DFT results

1. an O vacancy in amorphous InGaZnO4 of low density (5.24 g/cm³), 168-atom sample no. 8: r2SCAN (remark: a learned potential made the glass; not checked against measurements; the RPA puts such levels lower in energy; corrected for the glass's own relaxation) Ec − E(+2/0), lowest-energy site for each charge state -0.20 eV